| Crystal | Space group | System | Theory | Remark | Result |
|---|---|---|---|---|---|
| Al2Se2S | Cm | on the lattice of Ga2Se2S | r2SCAN+D3(BJ) | - | avg. NN distance r$_{NN}$ 2.366 Å; d$_{avg}$ (Al site to first-shell neighbours) 2.467 Å |
| LaHg$_{3}$Al | I4mm | +1% biaxial strain parallel to (001), zero out-of-plane strain | r2SCAN | - | avg. NN distance r$_{NN}$ 2.793 Å; shortest La–neighbor distance in the first coordination shell 3.509 Å; longest La–neighbour distance in the first coordination sphere 3.752 Å |
| TaWSe$_{3}$Te | P3m1 | under +4.5% shear between [0001] and [1$\bar{1}$00] | r2SCAN+D3(BJ) | - | avg. NN distance r$_{NN}$ 2.592 Å; shortest Ta–neighbor distance in the first coordination shell 2.560 Å; longest Ta–neighbour distance in the first coordination sphere 2.768 Å |
| Cr2Mn | Cmcm | +1.6% biaxial strain in the (010) plane, other dimensions held | r2SCAN | - | avg. NN distance r$_{NN}$ 2.410 Å; shortest Mn–neighbor distance in the first coordination shell 2.434 Å; longest Mn–neighbour distance in the first coordination sphere 2.853 Å |
| BaZnO$_{2}$ | P3$_{1}$21 | uniaxial strain ∥ [1$\bar{1}$00]: -3%, transverse dimensions constant | HSE06 | - | avg. NN distance r$_{NN}$ 2.083 Å; shortest Zn–neighbor distance in the first coordination shell 1.909 Å; longest Zn–neighbour distance in the first coordination sphere 2.026 Å |
| ScZr$_{4}$Cd | Cmmm | with the lattice vectors of ScZr$_{4}$In | PBEsol | - | avg. NN distance r$_{NN}$ 3.060 Å; average nearest-neighbor distance at the 12-coordinate Cd site 3.166 Å |
| cristobalite-type AlPO$_{4}$ | I$\bar{4}$ | uniaxial strain ∥ [100]: +2.25%, transverse dimensions constant | HSE06 | doubtful: two programs disagree under PBEsol | avg. NN distance r$_{NN}$ 1.554 Å; shortest P–neighbor distance in the first coordination shell 1.517 Å |
| SnBr$_{4}$ | P$\bar{4}$3m | with the lattice vectors of SnCl$_{4}$ | HSE06+D3 | - | avg. NN distance r$_{NN}$ 2.442 Å; d$_{avg}$ (Br site to first-shell neighbours) 2.442 Å |
| TiGe | Pnma | with the lattice vectors of ZrGe | r2SCAN | - | avg. NN distance r$_{NN}$ 2.708 Å; average nearest-neighbor distance at the 7-coordinate Ti site 2.834 Å |
| PtS | P4$_{2}$/mmc | uniaxial strain ∥ [100]: +2%, transverse dimensions constant | r2SCAN | - | avg. NN distance r$_{NN}$ 2.332 Å; shortest Pt–neighbor distance in the first coordination shell 2.329 Å; longest Pt–neighbour distance in the first coordination sphere 2.341 Å |
| Au$_{2}$ZnGa$_{2}$ | P$\bar{3}$m1 | with the lattice vectors of Pt$_{2}$ZnGa$_{2}$ | r2SCAN | - | avg. NN distance r$_{NN}$ 2.514 Å; average nearest-neighbor distance at the 11-coordinate Au site 2.736 Å |
| Ga5NP4 | I-4 | on the lattice of Al5NP4 | r2SCAN | - | avg. NN distance r$_{NN}$ 2.160 Å; d$_{avg}$ (Ga site to first-shell neighbours) 2.160 Å |
| Cd$_{2}$PtAg | P4/mmm | with the lattice vectors of Mg$_{2}$PtAg | r2SCAN | - | avg. NN distance r$_{NN}$ 2.781 Å; average nearest-neighbor distance at the 14-coordinate Cd site 2.965 Å |
| Ag2HgSnS2Se2 | Fmm2 | +2.4% biaxial strain in the (001) plane, other dimensions held | r2SCAN | - | avg. NN distance r$_{NN}$ 2.545 Å; shortest Hg–neighbor distance in the first coordination shell 2.679 Å; longest Hg–neighbour distance in the first coordination sphere 2.712 Å |
| Mo$_{5}$NbRh$_{2}$ | P$\bar{4}$m2 | with the lattice vectors of Ta$_{5}$NbRh$_{2}$ | r2SCAN | - | avg. NN distance r$_{NN}$ 2.629 Å; average nearest-neighbor distance at the 14-coordinate Mo site 2.987 Å |
| Zr$_{2}$SnPtS$_{8}$ | P3m1 | with the lattice vectors of Ti$_{2}$SnPtS$_{8}$ | r2SCAN+rVV10 | - | avg. NN distance r$_{NN}$ 2.492 Å; average nearest-neighbor distance at the 6-coordinate Zr site 2.530 Å |
| Ga$_{2}$Al$_{5}$P$_{4}$Sb$_{3}$ | R3m | +4.5% biaxial strain parallel to (11$\bar{2}$0), zero out-of-plane strain | r2SCAN | - | avg. NN distance r$_{NN}$ 2.508 Å; shortest Sb–neighbor distance in the first coordination shell 2.630 Å; longest Sb–neighbour distance in the first coordination sphere 2.784 Å |
| Zr$_{3}$V$_{3}$C$_{5}$N | P4/mmm | with the lattice vectors of Ti$_{3}$V$_{3}$C$_{5}$N | r2SCAN | - | avg. NN distance r$_{NN}$ 2.100 Å; average nearest-neighbor distance at the 6-coordinate Zr site 2.112 Å |
| Ag$_{2}$SiSe$_{3}$ | C2/c | with the lattice vectors of Ag$_{2}$SiS$_{3}$ | HSE06 | - | avg. NN distance r$_{NN}$ 2.401 Å; d$_{avg}$ (Se site to first-shell neighbours) 2.521 Å |
| Ba4GeP | P4/mmm | +1.8% shear strain between [110] and [001] | r2SCAN | - | avg. NN distance r$_{NN}$ 3.369 Å; shortest P–neighbor distance in the first coordination shell 3.359 Å; longest P–neighbour distance in the first coordination sphere 3.384 Å |
| SnGeSi$_{4}$ | I$\bar{4}$m2 | under +2.4% shear between [110] and [001] | r2SCAN | - | avg. NN distance r$_{NN}$ 2.408 Å; shortest Sn–neighbor distance in the first coordination shell 2.546 Å; longest Sn–neighbour distance in the first coordination sphere 2.563 Å |
| CaMg$_{5}$Se$_{6}$ | C2/m | +1% biaxial strain parallel to (100), zero out-of-plane strain | r2SCAN | - | avg. NN distance r$_{NN}$ 2.728 Å; shortest Ca–neighbor distance in the first coordination shell 2.890 Å; longest Ca–neighbour distance in the first coordination sphere 2.903 Å |
| Rb2TaNbO6 | R3m | on the lattice of K2TaNbO6 | PBEsol | - | avg. NN distance r$_{NN}$ 2.114 Å; average nearest-neighbor distance at the 12-coordinate Rb site 2.824 Å |
| Sr$_{2}$GeO$_{4}$ | Ama2 | -3% biaxial strain parallel to (010), zero out-of-plane strain | r2SCAN | - | avg. NN distance r$_{NN}$ 1.919 Å; shortest O–neighbor distance in the first coordination shell 1.743 Å; longest O–neighbour distance in the first coordination sphere 1.756 Å |
| PbGaAlSe$_{4}$ | P4/nbm | with the lattice vectors of PbGaAlS$_{4}$ | HSE06 | - | avg. NN distance r$_{NN}$ 2.482 Å; average nearest-neighbor distance at the 2-coordinate Se site 2.381 Å |
| HfO2 | Pa-3 | - | r2SCAN | doubtful | avg. NN distance r$_{NN}$ 2.106 Å; cell parameter a 5.160 Å; average nearest-neighbor distance at the 6-coordinate Hf site 2.106 Å |
| Ti2Pt2GeSi | R3m | -3% biaxial strain in the (0001) plane, other dimensions held | r2SCAN | - | avg. NN distance r$_{NN}$ 2.496 Å; shortest Ge–neighbor distance in the first coordination shell 2.508 Å; longest Ge–neighbour distance in the first coordination sphere 2.565 Å |
| FeGe$_{2}$ | I4/mcm | uniaxial strain ∥ [001]: -2.4%, transverse dimensions constant | r2SCAN | - | avg. NN distance r$_{NN}$ 2.493 Å; shortest Fe–neighbor distance in the first coordination shell 2.395 Å; longest Fe–neighbour distance in the first coordination sphere 2.542 Å |
| TlMgInI$_{2}$Br$_{4}$ | C2 | with the lattice vectors of TlCdInI$_{2}$Br$_{4}$ | r2SCAN | - | avg. NN distance r$_{NN}$ 2.814 Å; average nearest-neighbor distance at the 6-coordinate Mg site 2.788 Å |
| HfMgAl$_{2}$ | P4/mmm | with the lattice vectors of HfZnAl$_{2}$ | r2SCAN | - | avg. NN distance r$_{NN}$ 2.844 Å; average nearest-neighbor distance at the 12-coordinate Mg site 2.849 Å |
| ZnSnO$_{3}$ | R3c | with the lattice vectors of CdSnO$_{3}$ | r2SCAN | - | avg. NN distance r$_{NN}$ 2.070 Å; average nearest-neighbor distance at the 3-coordinate Zn site 2.058 Å |
| defect chalcopyrite MnGa$_{2}$S$_{4}$ | - | +3% biaxial strain parallel to (001) | HSE06 | doubtful: two programs disagree under PBEsol | avg. NN distance r$_{NN}$ 2.313 Å; shortest Ga–neighbor distance in the first coordination shell 2.284 Å; longest Ga–neighbour distance in the first coordination sphere 2.299 Å |